formula	space group	system	method	mean density of states in a window of roughly ±0.4 eV centred on EF [states/eV per atom]	pair interaction energy (negative = attractive) [eV]
Ti6RuSi11	P1	far pair	r2SCAN+D3(BJ)-ATM	0.452	-0.245